Calculated properties

With r2SCAN+rVV10, for the best-conducting or the mean polarisation, we obtain for Ba7In3O2 (Cmmm, #65) (remark: above a zero of ε1 at 0.45 eV that is too damped to count) a lowest plasmon energy for the electric field along the most conductive direction or averaged over directions of 6.15 eV.